formula & space group & method & result \\
\hline
Ba5SiBi2 & Pnma & r2SCAN+rVV10 shifted to the HSE06 gap & refractive index at 589 nm (along a) 3.73; refractive index at 589 nm (along b) 3.10; refractive index at 589 nm (along c) 3.14 \\
CsCe(SeO$_4$)$_2$ & P-3 & r2SCAN shifted to the HSE06 gap & refractive index at 589 nm (across c) 1.57; refractive index at 589 nm (along c) 1.59 \\
AgBiSnS3 & P21/m & r2SCAN+rVV10 shifted to the HSE06 gap & refractive index at 589 nm (at 34° from c) 4.00; refractive index at 589 nm (at 26° from a) 4.65; refractive index at 589 nm (along b) 4.65 \\
LiYSeS & R3m & r2SCAN shifted to the HSE06 gap & refractive index at 589 nm (across c) 2.55; refractive index at 589 nm (along c) 2.43 \\
LaBiTe & Pnma & r2SCAN+rVV10 shifted to the HSE06 gap & refractive index at 589 nm (along a) 5.66; refractive index at 589 nm (along b) 4.60; refractive index at 589 nm (along c) 4.26 \\
SrCu2SiSe4 & I222 & r2SCAN shifted to the HSE06 gap & refractive index at 589 nm (along a) 2.89; refractive index at 589 nm (along b) 2.78; refractive index at 589 nm (along c) 2.69 \\
FeGa$_2$Cl$_8$ & C2/c & r2SCAN+U+rVV10 shifted to the HSE06 gap & refractive index at 589 nm (perpendicular to the bc plane) 1.79; refractive index at 589 nm (along b) 1.82; refractive index at 589 nm (along c) 1.83 \\
K$_2$CaCu$_2$Br$_6$ & C2/m & r2SCAN+rVV10 shifted to the HSE06 gap & refractive index at 589 nm (at 11° from c) 1.80; refractive index at 589 nm (along b) 1.83; refractive index at 589 nm (at 20° from a) 1.84 \\